{"formula": "W-Ru-Co compound W₂Ru₇Co", "sg": "P3m1, #156", "case": "shear strain of +2.25% between the [11̄00] and [0001] directions", "xc": "BEEF-vdW", "magnetic moment per atom [μB per atom]": 0.05}